crystal & symmetry & system & functional & result \\
\hline
ScPTe & P4/nmm & - & hybrid DFT (HSE06) & density of states within about 0.2 eV of the Fermi energy 0.314 states/eV per atom \\
CInV$_2$ & P6$_3$/mmc, #194 & - & DFT (r2SCAN) & density of states within about 0.2 eV of the Fermi energy 0.635 states/eV per atom \\
Ir$_6$TiV & P-6m2, #187 & P = 5 GPa & DFT-LDA & density of states within about 0.2 eV of the Fermi energy 0.621 states/eV per atom \\
Al$_5$Ru$_2$Ta & I4/mmm, #139 & - & SCAN+rVV10 & density of states within about 0.2 eV of the Fermi energy 0.591 states/eV per atom \\
TiWN2 & P3m1 & -0.8% uniaxial strain along [1-100] & DFT (PBEsol) & density of states within about 0.2 eV of the Fermi energy 0.608 states/eV per atom; elastic strain energy 0.421 meV atom⁻¹; σ$_{uniaxial}$ (tensile > 0) -1.286 GPa \\
CoNbRh$_2$ & P4/mmm, #123 & - & DFT-LDA & density of states within about 0.2 eV of the Fermi energy 0.717 states/eV per atom; Fermi velocity averaged over the Fermi surface 4.026 10⁵ m/s \\
Al$_5$MgSc$_4$ & P4/mmm, #123 & +1.5% isotropic strain within the (001) plane & r2SCAN+D3(BJ) & density of states within about 0.2 eV of the Fermi energy 0.503 states/eV per atom; elastic strain energy 1.585 meV atom⁻¹; average in-plane stress (σ$_{xx}$ + σ$_{yy}$)/2 (tensile > 0) 0.955 GPa \\
Zr3S2Se2Te2 & P3m1 & - & r2SCAN+D3(BJ) & density of states within about 0.2 eV of the Fermi energy 0.180 states/eV per atom \\
Au$_2$YZn$_5$ & Immm, #71 & - & r2SCAN-L & density of states within about 0.2 eV of the Fermi energy 0.362 states/eV per atom \\
Pd4CuIn5 & P3m1 & - & mBEEF & density of states within about 0.2 eV of the Fermi energy 0.417 states/eV per atom \\
AuAg4CuSn4 & Pm & at 2 GPa & SCAN & density of states within about 0.2 eV of the Fermi energy 0.291 states/eV per atom \\
In$_5$Pd$_2$Zr & I4/mmm, #139 & - & DFT (PBEsol) & density of states within about 0.2 eV of the Fermi energy 0.271 states/eV per atom \\